We ran rVV10 on PdTeSe in P21/c (+1.6% uniaxial strain along [010]) (remark: without LO-TO splitting) and found that its highest-frequency Γ mode without LO–TO splitting is 179 1/cm.

We ran r2SCAN on Ti4SbN2S in P-6m2 (with the lattice vectors of Ti4AsN2S) and found that its mean density of states in a window of roughly ±0.2 eV centred on E_F is 0.346 states/eV per atom.

We ran r2SCAN on PdCuIn4 in P4/mmm and found that its formation energy per atom is -0.28 eV/atom.

When LiHg2TlSe2S2 in C2 is calculated with r2SCAN, the unit cell dimension a is 13.31 Å, the b-axis length is 5.975 Å, the unit-cell edge length c is 5.971 Å, the ρ is 6.518 g/cm³, the average nearest-neighbour interatomic distance is 2.511 Å and the lattice parameter β (conventional cell) is 116.5 deg.

When YHOSe in P21/m (-1.5% biaxial strain parallel to (001)) is calculated with HSE06, the lowest ω_opt(Γ) (< 0 if imaginary) is 94.37 1/cm.

We ran OFR2 on Sn2CGe in P63mc and found that its mean density of states in a window of roughly ±0.2 eV centred on E_F is 0.194 states/eV per atom.

When Hg3SSe2 in P31m is calculated with r2SCAN, the lowest ω_opt(Γ) (< 0 if imaginary) is 19.10 1/cm.

We ran SevenNet-0 (machine-learned potential) on Ta2AlC MAX phase in P63/mmc and found that its formation energy per atom is -0.58 eV/atom.